Computed values

| Formula | Space group | Method | net magnetic moment μ [Bohr magnetons per atom] |
|---|---|---|---|
| Gd3KS5 | No. 63 | PBE | 0.00 |